Simulation summary

According to PBEsol ΔSCF on r2SCAN geometries, a Nb–Ga defect pair (NbSn–GaSn) in cassiterite (SnO$_2$) (charge 0, atom: O with 1 Nb at 1.92 Å, 1 Sn at 2.09 Å and 1 Ga at 2.17 Å, 1.9 Å from the defect) (remark: such values missed their lab check) has an O 1s BE shift vs. pristine crystal of -0.04 eV.
At the r2SCAN ΔSCF level, an O atom (neighbours Ga at 1.88 Å (which has 5 O), In at 2.04 Å (5 O), In at 2.18 Å (4 O); 3.87 Å from the defect) at an O vacancy holding one H (charge -1; as H on metal; the missing O was bonded to 1 In, 1 Ga and 2 Zn; nearest metals In at 1.7 Å, In at 2.1 Å, Zn at 2.2 Å, Ga at 2.7 Å and Zn at 3.2 Å) in non-crystalline In–Ga–Zn oxide with [In]:[Ga]:[Zn] = 1:1:2 (remark: not checked against measurements; a learned potential made the glass; metals trap two of the electrons, and in HSE06 such forms are almost never as stable as charge +1; includes a lasting rearrangement of the glass; without the cell's charged background, about 0.2 eV higher per unit of positive charge) shows an oxygen 1s core-level binding energy minus its mean value in the film without defects of -0.46 eV.
At the PBEsol ΔSCF on HSE06 geometries level, an O atom (bonded to 2 Si at 1.64 to 1.65 Å with an angle of 127°; 6.2 Å into the amorphous SiO2 from the interface) in a stack of orthorhombic HfO2(100) on amorphous SiO2 (remark: atoms' shifts narrowly missed their lab check; one small model of the interface; includes this model's interface dipole) shows an O 1s binding energy minus its mean value inside the orthorhombic HfO$_2$ of 1.85 eV, an initial-state part of the O 1s shift (relative to the mean line inside the orthorhombic HfO2) of 0.20 eV and a final-state (screening) part of the O 1s shift (relative to the mean line inside the orthorhombic HfO2) of 1.65 eV.
According to HSE06 ΔSCF on r2SCAN geometries, an O atom (neighbours Ga at 1.85 Å (which has 4 O), In at 2.06 Å (4 O), In at 2.10 Å (4 O); 2.82 Å from the defect) at an O vacancy holding one H (charge -1; as H on metal; the missing O was bonded to 1 In and 2 Zn; nearest metals In at 1.7 Å, Zn at 1.8 Å, Zn at 1.9 Å, Zn at 2.5 Å and Zn at 3.2 Å) in amorphous InGaZnO4 of low density (5.24 g/cm³) (remark: not checked against measurements; a learned potential made the glass; metals trap two of the electrons, and in HSE06 such forms are almost never as stable as charge +1; without the cell's charged background, about 0.2 eV higher per unit of positive charge) has an oxygen 1s core-level binding energy minus its mean value in the film without defects of 0.33 eV.
At the LAK ΔSCF on r2SCAN geometries level, an O atom (neighbours In at 2.11 Å (which has 6 O), In at 2.12 Å (4 O), In at 2.20 Å (5 O), In at 2.20 Å (6 O); 2.68 Å from the defect) at an O vacancy holding one H (charge +1; as H on metal; the missing O was bonded to 4 In; nearest metals In at 2.2 Å, In at 2.2 Å, In at 2.3 Å, In at 2.3 Å and In at 3.4 Å) in non-crystalline In–Ga–Zn oxide with [In]:[Ga]:[Zn] = 10:1:1 (remark: not checked against measurements; a learned potential made the glass; without the cell's charged background, about 0.2 eV higher per unit of positive charge) shows an oxygen 1s core-level binding energy minus its mean value in the film without defects of 0.21 eV.
At the PBEsol ΔSCF on r2SCAN+rVV10 geometries level, an O atom (bonded to C, and to Si and Ti of the surface) of intact adsorbed acetone on bare C54-TiSi2(001) (coverage 0.64 per nm²) (remark: not checked against measurements; the thin slab distorts; the surface is metastable, as it has a lower form) shows a core-level O 1s binding-energy shift (relative to O bonded to C in gaseous acetone, after adding the adsorbate-free surface's work function) of -2.16 eV.
At the r2SCAN ΔSCF on HSE06 geometries level, an O atom (bonded to 1 H at 1.01 Å and 2 Si at 1.76 to 1.77 Å; 3.2 Å from the defect's centre; 0.9 Å into the amorphous SiO2 from the interface at the Si face (0001) of 4H-SiC) at a regular C-C bond (charge +2; 1.2 Å into the 4H-SiC from the interface at the Si face (0001) of 4H-SiC) in a stack of SiO2 on the polar faces of 4H-SiC (model 4) (remark: atoms' shifts narrowly missed their lab check; one small model of the interface; a bond of the stack has broken) shows an O 1s chemical shift relative to the same atom in the absence of the defect of 3.43 eV.
At the HSE06 ΔSCF on r2SCAN geometries level, a N–F defect pair (N$_{\mathrm{i}}$–F$_{\mathrm{O}}$) in monoclinic HfO$_2$ [P2$_1$/c, No. 14] (charge 0, on the O site with 3 Hf at 2.04 to 2.14 Å, atom: O with 1 N at 1.51 Å and 3 Hf at 2.11 to 2.70 Å, part of the defect) (remark: such values missed their lab check) shows an O 1s core-level shift with respect to the site-averaged pristine bulk value of 0.98 eV.